First-principles data

| compound | space group | case | functional | remark | CBM effective mass [m0] |
|---|---|---|---|---|---|
| SnH2F2 | P21 | sheet, 1 layer | r2SCAN-L | doubtful | 1.77 |